Computed values

PET-MAD-S 1.6 (machine-learned potential) run on ordered Zn₀.₂₅Cd₀.₇₅Te₀.₇₅S₀.₂₅ in Cm finished: cell volume per atom = 30.7 Å3/atom